According to PBEsol+U, Na2Cu2(P2O7)F2 (space group C2/c, no. 15) (remark: without LO-TO splitting) has a highest Γ-point phonon frequency of 1167 cm-1.

At the r2SCAN level, gadolinium chloride (GdCl3) (space group P63/m, no. 176) (remark: without LO-TO splitting) shows a highest Γ-point phonon frequency of 267 cm-1.

According to r2SCAN, SmPS (space group Pnma) (remark: without LO-TO splitting) has a highest Γ-point phonon frequency of 430 cm-1.

At the r2SCAN+rVV10 level, BaCa4Se5 (space group C2/m, no. 12) (remark: without LO-TO splitting) shows a highest Γ-point phonon frequency of 227 cm-1.

At the r2SCAN+U level, Ba3Mn2IrO9 (space group R-3m, no. 166) (remark: without LO-TO splitting) shows a highest Γ-point phonon frequency of 657 cm-1.

At the r2SCAN+rVV10 level, Bi2Sn3S8 (space group C2/m, no. 12) (remark: has imaginary modes; without LO-TO splitting) shows a highest Γ-point phonon frequency of 330 cm-1.

At the r2SCAN+rVV10 level, cobalt thiocyanate (Co(SCN)2) (space group C2/m, no. 12) (remark: without LO-TO splitting) shows a highest Γ-point phonon frequency of 2199 cm-1.

According to PBEsol+U, CoSnF6 (space group R-3) (remark: without LO-TO splitting) has a highest Γ-point phonon frequency of 587 cm-1.